gaseous GeCl3(Me-amd)⁻ (doublet, anion of: trichloro(N,N'-dimethylacetamidinato)germane) was studied in ωB97X-D3(BJ), where its min. Ge-Cl distance (centre to ligand) equals 2.301 Å, its maximum Ge–Cl distance (central atom to ligand) equals 2.392 Å, its min. Ge-N distance (centre to ligand) equals 1.929 Å, its maximum Ge–N distance (central atom to ligand) equals 2.304 Å, its smallest Cl–Ge–Cl bond angle equals 97 ° and its max. bond angle Cl-Ge-Cl equals 161 °.